Simulation summary

At the hybrid DFT (HSE06) level, GaFe7N2 (P4/mmm) shows a magnetization M of 1.75 μB/atom.
At the LDA (VWN) level, UGa (P-6m2) (remark: doubtful) shows a magnetization M of 0.00 μB/atom.
According to hybrid DFT (HSE06), PdFeS2 (P-6m2) (uniaxially strained by -3% along [0001], zero transverse strain) has a magnetization M of 0.68 μB/atom.
According to DFT (r2SCAN), PbCuF4 (C2/m) has a magnetization M of 0.17 μB/atom.
According to hybrid DFT (HSE06), GaPt2Mn (Fm-3m) has a magnetization M of 1.14 μB/atom.
At the BEEF-vdW level, ScFe2O (I41/amd) (constrained to the Fe2InO lattice) shows a magnetization M of 0.00 μB/atom.
At the DFT (PBEsol) level, In4Ti7 (R-3m) (-0.5% [0001] uniaxial strain) (remark: doubtful) shows a magnetization M of 0.00 μB/atom.
At the DFT (PBEsol) level, Sr2RuAlO6 (Fm-3m) (remark: not the ground state) shows a magnetization M of 0.25 μB/atom.
According to PBEsol+SOC, U2N2Te (P-3m1) (remark: doubtful) has a magnetization M of 0.47 μB/atom.
At the r2SCAN0 level, α-oxygen (C2/m) (-4.5% biaxial strain in (100), no Poisson relaxation) shows a magnetization M of 1.00 μB/atom.
At the WC level, Ga2NiMn (P4/mmm) shows a magnetization M of 0.52 μB/atom.
According to DFT (r2SCAN), GaNi7 (I4/mmm) has a magnetization M of 0.49 μB/atom.
At the HSEsol level, Co3N (tricobalt nitride) (P6322) (-0.8% equibiaxial strain in (10-10)) shows a magnetization M of 1.00 μB/atom.
According to BLYP, Ti2Co3S2 (R-3m) (constrained to the Co3Sn2S2 lattice) has a magnetization M of 0.14 μB/atom.
According to hybrid DFT (HSE06), MnTe (manganese monotelluride) (P4/nmm) (constrained to the CoTe lattice) has a magnetization M of 2.08 μB/atom.
At the DFT (LDA) level, BiOsSr2O6 (R-3) (constrained to the Ba2OsBiO6 lattice) shows a magnetization M of 0.29 μB/atom.
According to hybrid DFT (HSE06), MnCl3 (R-3) has a magnetization M of 1.00 μB/atom.
According to DFT (r2SCAN), RhRb2CsO4 (I-4m2) (-3% [001] uniaxial strain) has a magnetization M of 0.25 μB/atom.
According to DFT (r2SCAN), MnVBaP2 (I-4m2) (-1.5% equibiaxial strain in (001)) (remark: doubtful) has a magnetization M of 0.32 μB/atom.
At the DFT (r2SCAN) level, NbTi2PbO6 (Fm-3m) (P = 8 GPa) (remark: doubtful: a missing or small moment may come from starting with too little spin, or none) shows a magnetization M of 0.00 μB/atom.
According to LDA+U, PbCrF6 (R-3m) has a magnetization M of 0.25 μB/atom.
At the DFT (PBEsol) level, RbCr5S8 (C2/m) (+0.5% biaxial strain in the (001) plane) shows a magnetization M of 1.07 μB/atom.
According to BEEF-vdW, Co4Ir3 (Imm2) (remark: not the ground state) has a magnetization M of 0.93 μB/atom.
According to optB88-vdW, Pt3Fe2Mn5 (P4/mmm) has a magnetization M of 1.82 μB/atom.
According to PBEsol+SOC, Ni5Pu (P6/mmm) (+0.5% equibiaxial strain in (0001)) has a magnetization M of 0.47 μB/atom.
At the DFT (LDA) level, Ni4Pt3Co (Imm2) (+2% equibiaxial strain in (100)) shows a magnetization M of 0.66 μB/atom.
At the hybrid DFT (HSE06) level, CuNi2Pd4Co (P4mm) (+1% equibiaxial strain in (001)) (remark: doubtful: it relaxed to a cell whose proportions differ from the given one's by over 8%) shows a magnetization M of 0.70 μB/atom.
According to rev-vdW-DF2+U, C14H10Cl4FeO2S7 (P-1) (P = 4 GPa) has a magnetization M of 0.13 μB/atom.
At the DFT (r2SCAN) level, FeB-type manganese monoboride (+0.75% equibiaxial strain in (010)) shows a magnetization M of 1.05 μB/atom. In the lab, unstrained MnB (Pnma) shows a saturation moment per atom of 0.96 μB.
According to HLE17, PuPt (Pm-3m) has a magnetization M of 2.97 μB/atom. Measurements on PuPt (CrB type, Cmcm) find a saturation moment per atom of 0.1 μB (approximate, magnetization).
According to DFT (r2SCAN), a sheet of VF3 has a magnetization M of 0.50 μB/atom.
At the r2SCAN+rVV10 level, Pt2ZrVS8 (P3m1) shows a magnetization M of 0.09 μB/atom.